According to r2SCAN+rVV10, Al₂HfSe₅ in Cmcm has a theoretical least direct gap of 0.61 eV.
According to DFT (r2SCAN), HfO₃Zn in Pc has a density of 8.60 g/cm³, an energy above competing phases of 73 meV/atom and a cohesive energy of 6.13 eV/atom.
At the DFT (r2SCAN) level, Au₇CSn₂ in P-1 shows a density of 14.06 g/cm³, an energy above competing phases of 35 meV/atom, a cohesive energy of 3.83 eV/atom and a states at Fermi level of 0.28 per eV per atom.
According to DFT (r2SCAN), Li3YMn2Zr2N6 in P3m1 has a largest atomic moment of 3.56 μB, a magnetisation of 0.00 T and a lead of parallel spins over the best other order of -327 meV per magnetic atom.
According to DFT (r2SCAN), MgSe in Fm-3m has a shear modulus of 10 GPa and a Young's modulus of 28 GPa.
According to DFT (r2SCAN), Sr2ZnGeS5 in C2/c has a volume of 25 Å³ per atom.
According to PBEsol+DMFT at 600 K, paramagnetic, Cr₃O₄ in I4₁/amd (double counting: following, kelvin: 600) has a gap of the paramagnet by DMFT of 2.0 eV, a paramagnet's largest lasting local moment along one axis by DMFT of 3.90 μB and a largest instantaneous local moment along one axis by DMFT of 3.93 μB.
According to r2SCAN+D4, Ag₂GeHgTe₄ in I-4 has a bulk modulus of 45 GPa.